First-principles data

Calculations on the migration of a substitutional Cu impurity atom into a neighboring V_Ir in iridium (Fm3̄m, no. 225) (d = 2.72 Å, Δ(x, y, z) = (0, 0.5, 0.5) in fractional coordinates) with RPBE (remark: not checked against measurements) yield a migration barrier of 0.77 eV. With r2SCAN meta-GGA, we obtain for the migration of a substitutional Pt impurity atom into a neighboring V_Nb in niobium (Im3̄m, no. 229) (d = 2.86 Å, Δ(x, y, z) = (0.5, 0.5, 0.5) in fractional coordinates) (remark: not checked against measurements) a migration barrier of 1.43 eV. With RPBE, we obtain for the jump of one solute Ag atom into a neighboring Ru vacancy in Ru (P63/mmc) (2.64 Å jump with fractional vector 0.33, 0.67, 0.5) (remark: not checked against measurements) a migration barrier of 1.25 eV. Calculations on the jump of one solute Ru atom into a neighboring Mo vacancy in Mo (Im-3m) (2.73 Å jump with fractional vector 0.5, 0.5, 0.5) with RPBE (remark: not checked against measurements) yield a migration barrier of 0.95 eV.